First-principles data

Within PBE+D3(BJ), NaAgSe [P4/nmm] (-1.5% biaxial strain in the (001) plane) is found to have a volume of 20.5 Å³/atom. Ti2ZnSn [Pmmm] (at 6 GPa) was studied in PBEsol, where its calculated band gap equals 0.00 eV. Within CHGNet 0.3.0 (machine-learned potential), Ti2Rh3Co3 [P-4m2] (+0.5% biaxial strain parallel to (001)) is found to have an energy relative to the unstrained cell of 0.205 meV/atom and a mean in-plane stress, positive in tension of 0.451 GPa. rutile HfO2 [P42/mnm] was studied in AM05, where its hole mass (harmonic mean over directions) equals 1.918 m_e. Within r2SCAN, Sr2ZrPbO6 [P4/mmm] is found to have a volume of 14.6 Å³/atom. ilmenite-type LiAsO3 [R-3] (-0.8% biaxial strain in the (0001) plane) was studied in PET-OMAD-S (machine-learned potential), where its energy relative to the unstrained cell equals 1.599 meV/atom and its mean in-plane stress, positive in tension equals -3.288 GPa. ordered InSe0.5S0.5 [R3m] was studied in LDA (remark: doubtful: the gap is so narrow that the bands may be inverted), where its mean electron effective mass equals 0.07 m_e. orthorhombic disilver sulfate [Fddd] was studied in PBEsol (remark: doubtful), where its hole mass (harmonic mean over directions) equals 1.171 m_e. ordered WS1.75Se0.25 [P3m1] (ε_[11-20] = -2%, uniaxial) was studied in rev-vdW-DF2, where its mean transverse strain equals 0.365 %. LuYO3 [P3m1] was studied in HSE06, where its calculated band gap equals 5.96 eV. Within PBEsol, PtPd2NiGe4 [Pm] (-1.5% biaxial strain parallel to (001)) is found to have a volume of 15.1 Å³/atom. Hg3S2Te [C2] (+3.6% biaxial strain parallel to (100)) was studied in PET-OMat-S+D3(BJ) (machine-learned potential), where its energy relative to the unstrained cell equals 8.343 meV/atom and its mean in-plane stress, positive in tension equals 1.306 GPa. RuCoAl2 [Fm-3m] was studied in r2SCAN, where its Poisson's ratio (Hill average) equals 0.242, its longitudinal speed of sound in a polycrystal equals 7.271 km/s, its transverse speed of sound in a polycrystal equals 4.240 km/s and its elastic Debye temperature equals 606.1 K. Ti4PtNi3Si4 [Pm] (-2.4% biaxial strain in the (001) plane) was studied in r2SCAN, where its volume equals 13.0 Å³/atom. Within LAK, Ruddlesden-Popper distrontium titanate (-2% biaxial strain parallel to (110)) is found to have an energy relative to the unstrained cell of 11.29 meV/atom and a mean in-plane stress, positive in tension of -6.290 GPa. RhCo3 [Pm-3m] was studied in MACE-MPA-0 (machine-learned potential), where its longitudinal speed of sound in a polycrystal equals 5.870 km/s, its transverse speed of sound in a polycrystal equals 3.305 km/s and its elastic Debye temperature equals 478.4 K. ordered Sn0.25Ge0.125Si0.625 [P3m1] was studied in SevenNet-l3i5 (machine-learned potential), where its formation energy equals 0.15 eV/atom. HfZrO4 [P-4m2] was studied in CHGNet 0.3.0 (machine-learned potential), where its lowest optical phonon at the zone centre (negative if imaginary) equals -47.69 cm⁻¹. In2GaP3 [P3m1] was studied in LDA, where its calculated band gap equals 0.53 eV. Within r²SCAN+rVV10, Sc6InN7 [C2/m] is found to have a calculated band gap of 0.86 eV. w-boron nitride [P6_3mc] ([11-20] axis strained by -2.4%, remaining dimensions unchanged) was studied in GFN1-xTB (tight binding), where its energy relative to the unstrained cell equals 10.07 meV/atom and its uniaxial stress, positive in tension equals -23.31 GPa. Within PBEsol, AlB3N2P2 [R3m] (pressure: 9 GPa) is found to have a mean electron effective mass of 0.39 m_e. NbReS4 [P-6m2] (pressure: 2 GPa) was studied in LDA, where its density of states within about 0.2 eV of the Fermi level equals 0.734 states/eV per atom. Within PBEsol, KYSn2O6 [Fm-3m] is found to have a mean electron effective mass of 0.22 m_e. Within PBE, ZrNbSi2 [Pmmm] is found to have a volume of 17.0 Å³/atom. Within PBEsol, ZrSiC2 [P6_3mc] is found to have a formation energy of 0.00 eV/atom. Li2PtGa [F-43m] (-1.5% biaxial strain parallel to (110)) was studied in PBEsol, where its calculated band gap equals 0.00 eV. Within PBEsol, Li2HCl [R-3m] is found to have a volume of 12.7 Å³/atom. ordered Mg0.5Zn0.5O [Cm] was studied in PBE, where its volume equals 12.3 Å³/atom. RhAg3Sn4 [P2/m] was studied in PBE, where its calculated band gap equals 0.00 eV. Within PET-OMat-S (machine-learned potential), ordered Mg0.5Cd0.5Se [P3m1] (P3m1 chemical order, 12% hetero-pairs) is found to have an energy relative to the P63mc order of -1.033 meV/atom. Within PBEsol, C5Si [P3m1] is found to have a lattice constant a of 2.715 Å, a lattice constant c of 6.754 Å, a density of 3.395 g/cm³, a mean distance to the nearest neighbour of 1.585 Å, a shortest distance from C to its first shell of neighbours of 1.525 Å and a longest distance from C to its first shell of neighbours of 1.649 Å.